DFT (r2SCAN) run on Ta3Nb4V (space group P4/mmm) finished: electronic density of states N(E_F) with SO coupling = 1.30 per eV per atom, E_coh (SOC) = 6.56 eV per atom